DFT results

wurtzite AlN, carbon–vacancy complex (CN–VN), charge +1, spin 1/2, about Cs symmetry, nucleus: N with 4 Al at 1.89 to 1.92 Å, 3.7 Å from the atom with the most spin / HSE06 hybrid DFT / ¹⁴N isotropic hyperfine coupling constant 6.18 MHz / ¹⁴N anisotropic hyperfine constant b (A∥ = a + 2b) 1.72 MHz / ¹⁴N nuclear quadrupole coupling constant 0.62 MHz / η$_Q$ 0.13 / atomic spin population (Voronoi partitioning) 0.033 electrons / s-projected spin magnetization within the atom's PAW sphere 0.002 electrons
diamond cubic Si (No. 227), gold–nitrogen complex (AuSi–NSi), charge +1, spin 1/2, about C1 symmetry, nucleus: N with 3 Si at 1.85 to 1.86 Å, part of the defect, 4.39 Å from the atom with the most spin / r2SCAN on HSE06 geometries (remark: in a test radical the isotropic part was over 25% off the all-electron value) / ¹⁴N isotropic hyperfine coupling constant 0.50 MHz / ¹⁴N anisotropic hyperfine constant b (A∥ = a + 2b) 0.38 MHz
β-Si$_3$N$_4$ (No. 176), nitrogen vacancy (VN), charge -2, spin 1/2, on the N site with 3 Si at a mean 1.74 Å, about Cs symmetry, nucleus: N with 3 Si at 1.71 to 1.81 Å, 3.79 Å from the atom with the most spin, mean of 2 alike / HSE06 hybrid DFT / ¹⁴N isotropic hyperfine coupling constant 3.83 MHz / ¹⁴N anisotropic hyperfine constant b (A∥ = a + 2b) 0.45 MHz / ¹⁴N nuclear quadrupole coupling constant -2.37 MHz / η$_Q$ 0.21 / atomic spin population (Voronoi partitioning) 0.014 electrons / s-projected spin magnetization within the atom's PAW sphere 0.001 electrons
α-Al$_2$O$_3$ (No. 167), nitrogen–nitrogen complex (NO–NO), charge -1, spin 1/2, about C1 symmetry, nucleus: N with 4 Al at 1.87 to 1.99 Å, part of the defect and with the most spin / PBEsol on HSE06 geometries / ¹⁴N isotropic hyperfine coupling constant 15.6 MHz / ¹⁴N anisotropic hyperfine constant b (A∥ = a + 2b) 25.8 MHz / ¹⁴N nuclear quadrupole coupling constant 3.72 MHz / atomic spin population (Voronoi partitioning) 0.536 electrons
monoclinic HfO$_2$, hydrogen–nitrogen complex ($\mathrm{H_{i}}$–$\mathrm{N_{i}}$), charge +1, spin 1/2, about C1 symmetry, nucleus: N with 1 H at 1.05 Å, 1 O at 1.35 Å and 4 Hf at 2.18 to 2.83 Å, part of the defect and with the most spin / PBEsol on HSE06 geometries (remark: this charge is never the stable one) / ¹⁴N isotropic hyperfine coupling constant 18.9 MHz / ¹⁴N anisotropic hyperfine constant b (A∥ = a + 2b) 33.1 MHz / atomic spin population (Voronoi partitioning) 0.546 electrons
alpha-GaN, lithium incorporated on the gallium sublattice (LiGa), charge +1, spin 3/2, about Cs symmetry, nucleus: N with 3 Ga at 1.91 to 1.92 Å and 1 Li at 1.95 Å, 3.35 Å from the atom with the most spin / HSE06 hybrid DFT (remark: a lower, rearranged state exists; the ground state is unsure) / ¹⁴N isotropic hyperfine coupling constant 3.58 MHz / ¹⁴N anisotropic hyperfine constant b (A∥ = a + 2b) 2.24 MHz / ¹⁴N nuclear quadrupole coupling constant -0.72 MHz / η$_Q$ 0.06 / atomic spin population (Voronoi partitioning) 0.162 electrons / s-projected spin magnetization within the atom's PAW sphere 0.006 electrons
sinoite (Si$_2$N$_2$O), oxygen–silicon divacancy (VO–VSi), charge -1, spin 1/2, about C1 symmetry, nucleus: N with 3 Si at 1.71 to 1.76 Å, 2.66 Å from the atom with the most spin / PBEsol on HSE06 geometries / ¹⁴N isotropic hyperfine coupling constant 6.56 MHz / ¹⁴N anisotropic hyperfine constant b (A∥ = a + 2b) 2.69 MHz / ¹⁴N nuclear quadrupole coupling constant -1.96 MHz / atomic spin population (Voronoi partitioning) 0.049 electrons
hexagonal BN, oxygen incorporated on the nitrogen sublattice (ON), at the measured lattice, charge 0, spin 1/2, about Cs symmetry, nucleus: N with 3 B at 1.44 to 1.45 Å, 3.7 Å from the atom with the most spin / DD-PBE0 on HSE06 geometries / ¹⁴N isotropic hyperfine coupling constant 0.52 MHz / ¹⁴N anisotropic hyperfine constant b (A∥ = a + 2b) 0.09 MHz / ¹⁴N nuclear quadrupole coupling constant -0.13 MHz / atomic spin population (Voronoi partitioning) 0.001 electrons
α-quartz SiO2 (P3221), N on O's site next to P on Si's site, charge +1, spin 1/2, about C1 symmetry, nucleus: N with 1 P at 1.62 Å and 1 Si at 1.75 Å, part of the defect and with the most spin / HSE06 hybrid DFT / ¹⁴N isotropic hyperfine coupling constant 26.6 MHz / ¹⁴N anisotropic hyperfine constant b (A∥ = a + 2b) 39.9 MHz / atomic spin population (Voronoi partitioning) 0.849 electrons / s-projected spin magnetization within the atom's PAW sphere 0.020 electrons / local p-channel spin population (PAW-sphere projection) 0.542 electrons
beta-Ga2O3 (C2/m), N on O's site next to N on O's site, charge +1, spin 1/2, on the O site with 3 Ga at a mean 1.87 Å and the O site with 3 Ga at a mean 1.87 Å, about C2h symmetry, nucleus: N with 1 N at 1.37 Å and 3 Ga at 1.97 to 2.30 Å, part of the defect and with the most spin, mean of 2 alike / PBEsol on HSE06 geometries (remark: this charge is never the stable one) / ¹⁴N isotropic hyperfine coupling constant 11.6 MHz / ¹⁴N anisotropic hyperfine constant b (A∥ = a + 2b) 17.6 MHz / ¹⁴N nuclear quadrupole coupling constant -3.41 MHz / atomic spin population (Voronoi partitioning) 0.344 electrons
bixbyite In$_2$O$_3$, nitrogen–nitrogen complex (NO–NO), charge +1, spin 1/2, about C2 symmetry, nucleus: N with 1 N at 1.40 Å and 3 In at 2.22 to 2.30 Å, part of the defect and with the most spin, mean of 2 alike / r2SCAN on HSE06 geometries (remark: in a test radical the isotropic part was over 25% off the all-electron value) / ¹⁴N isotropic hyperfine coupling constant 31.1 MHz / ¹⁴N anisotropic hyperfine constant b (A∥ = a + 2b) 22.8 MHz
InGaZnO4 (P2/m), N on O's site next to N on O's site, Ga and Zn ordered in rows, charge +3, spin 1/2, on the O site with 2 Ga and 2 Zn at a mean 1.99 Å and the O site with 1 Ga and 3 In at a mean 2.15 Å, about Cs symmetry, nucleus: N with 1 N at 1.18 Å and 1 Ga at 1.98 Å, part of the defect, 1.18 Å from the atom with the most spin / PBEsol on HSE06 geometries / ¹⁴N isotropic hyperfine coupling constant 1.13 MHz / ¹⁴N anisotropic hyperfine constant b (A∥ = a + 2b) 14.5 MHz / ¹⁴N nuclear quadrupole coupling constant 3.50 MHz / atomic spin population (Voronoi partitioning) 0.265 electrons